Simulation summary

Q: What does r2SCAN with semicore states give for a Zn atom (bonded to 4 O at 1.98 to 2.06 Å) in amorphous In-Ga-Zn oxide (In:Ga:Zn = 2:1:3) (defect-free, quenched sample 3) (remark: such values missed their lab check; a learned potential made the glass)?
A: The quadrupole coupling C_Q of ⁶⁷Zn is -20.2 MHz.

Q: What does r2SCAN with semicore states give for a Zn atom (bonded to 5 O at 1.96 to 2.33 Å) in amorphous indium gallium zinc oxide with an atomic ratio of In:Ga:Zn = 1:3:6 (undefected host, quenched structure no. 5) (remark: such values missed their lab check; a learned potential made the glass)?
A: The quadrupole coupling C_Q of ⁶⁷Zn is 12.3 MHz.

Q: What does HSE06 on r2SCAN geometries give for a Zn atom (neighbours O at 1.87, 1.88 and 1.93 Å; nearest metal Zn at 2.88 Å; 2.32 Å from the defect) at an O vacancy (charge +2; the missing O was bonded to 4 Zn; nearest metals Zn at 2.0 Å, Zn at 2.1 Å, Zn at 2.3 Å, Zn at 2.5 Å and Zn at 3.5 Å) in amorphous indium-zinc oxide (1:2 In:Zn) (remark: such values missed their lab check; a learned potential made the glass; includes a lasting rearrangement of the glass)?
A: The quadrupole coupling C_Q of ⁶⁷Zn is 54.5 MHz and the field-gradient asymmetry η is 0.21.

Q: What does HSE06 on r2SCAN geometries give for a Zn atom (bonded to 5 O; 2.32 Å from the defect) at an O vacancy holding one H (charge +1; as H on metal; the missing O was bonded to 2 In, 1 Ga and 1 Zn; nearest metals Ga at 1.8 Å, Zn at 2.3 Å, In at 2.6 Å, In at 2.9 Å and In at 3.1 Å) in amorphous indium gallium zinc oxide with an atomic ratio of In:Ga:Zn = 3:1:1 (remark: such values missed their lab check; a learned potential made the glass)?
A: The quadrupole coupling C_Q of ⁶⁷Zn is 17.2 MHz.

Task: estimate the HSE06 on r2SCAN geometries result for a Zn atom (bonded to 4 O; 3.57 Å from the defect) at interstitial H (charge -1; as a hydroxyl; nearest metals Zn at 2.4 Å, Zn at 2.5 Å, Zn at 2.5 Å, Zn at 2.6 Å and In at 3.0 Å) in amorphous indium-zinc oxide (2:1 In:Zn) (remark: such values missed their lab check; a learned potential made the glass; it may ionize in a larger cell; metals trap two of the electrons, and in HSE06 such forms are almost never as stable as charge +1).
Answer: quadrupole coupling C_Q of ⁶⁷Zn 22.9 MHz

Q: What does HSE06 on r2SCAN geometries give for a Zn atom (bonded to 4 O; 3.71 Å from the defect) at interstitial H (charge +1; as a hydroxyl; nearest metals In at 2.6 Å, In at 2.7 Å, In at 2.7 Å, In at 2.8 Å and In at 2.9 Å) in amorphous indium-zinc oxide (1:1 In:Zn) (remark: such values missed their lab check; a learned potential made the glass)?
A: The quadrupole coupling C_Q of ⁶⁷Zn is 15.7 MHz.

Q: What does r²SCAN give for a Zn atom (bonded to 4 O; 3.04 Å from the defect) at an O vacancy with one H 3.5 Å away (charge -1; as H on metal; the missing O was bonded to 1 In and 3 Zn; the metals nearest to the vacant site are In at 1.6 Å, Zn at 1.9 Å, Zn at 2.6 Å, Zn at 2.6 Å and Zn at 3.0 Å) in amorphous indium-zinc oxide (1:5 In:Zn) (remark: such values missed their lab check; a learned potential made the glass; metals trap two of the electrons, and in HSE06 such forms are almost never as stable as charge +1; includes a lasting rearrangement of the glass)?
A: The quadrupole coupling C_Q of ⁶⁷Zn is 25.6 MHz and the field-gradient asymmetry η is 0.78.

Task: estimate the HSE06 on r2SCAN geometries result for a Zn atom (bonded to 4 O; to 5 O without the defect; 2.44 Å from the defect) at an O vacancy (charge +2; the missing O was bonded to 1 Ga and 3 Zn; nearest metals Zn at 2.0 Å, Zn at 2.4 Å, Zn at 2.6 Å, Ga at 2.6 Å and Zn at 3.0 Å) in amorphous Ga-Zn oxide (Ga:Zn = 1:5) (remark: such values missed their lab check; a learned potential made the glass).
Answer: quadrupole coupling C_Q of ⁶⁷Zn 29.4 MHz

Task: estimate the LAK on r2SCAN geometries result for a Zn atom (bonded to 4 O; 3.56 Å from the defect) at an O vacancy holding two H (charge +2; as one H on metal and a hydroxyl; the missing O was bonded to 2 Ga and 1 Zn; nearest metals Ga at 1.9 Å, Ga at 1.9 Å, Ga at 2.9 Å, Zn at 3.0 Å and Zn at 3.3 Å) in amorphous gallium-zinc oxide (1:2 Ga:Zn) (remark: such values missed their lab check; a learned potential made the glass).
Answer: quadrupole coupling C_Q of ⁶⁷Zn 26.7 MHz

Task: estimate the LAK on r2SCAN geometries result for a Zn atom (bonded to 4 O; to 5 O without the defect; 1.88 Å from the defect) at an O vacancy (charge +2; the missing O was bonded to 2 Ga and 1 Zn; nearest metals Ga at 1.8 Å, Zn at 1.9 Å, Ga at 2.7 Å, Ga at 2.7 Å and Ga at 3.4 Å) in amorphous indium gallium zinc oxide with an atomic ratio of In:Ga:Zn = 2:1:1 (remark: such values missed their lab check; a learned potential made the glass; the sign means little, as η is near 1).
Answer: quadrupole coupling C_Q of ⁶⁷Zn 43.0 MHz

Q: What does HSE06 on r2SCAN geometries give for a Zn atom (bonded to 4 O; 3.66 Å from the defect) at interstitial H (charge -1; as a hydroxyl; nearest metals Zn at 2.3 Å, Zn at 2.5 Å, Zn at 2.7 Å, In at 2.7 Å and In at 2.7 Å) in amorphous In-Zn oxide (In:Zn = 1:3) (remark: such values missed their lab check; a learned potential made the glass; it may ionize in a larger cell; metals trap two of the electrons, and in HSE06 such forms are almost never as stable as charge +1)?
A: The quadrupole coupling C_Q of ⁶⁷Zn is 11.2 MHz.

Task: estimate the LAK on r2SCAN geometries result for a Zn atom (bonded to 4 O; 3.79 Å from the defect) at two interstitial H from a split H2 (charge 0; as one H on metal and a hydroxyl; the metals nearest to either H are In at 1.9 Å, Zn at 2.4 Å, Zn at 2.4 Å, Zn at 2.5 Å and Zn at 2.5 Å) in amorphous indium gallium zinc oxide with an atomic ratio of In:Ga:Zn = 2:1:2 (remark: such values missed their lab check; a learned potential made the glass; the sign means little, as η is near 1).
Answer: quadrupole coupling C_Q of ⁶⁷Zn -9.7 MHz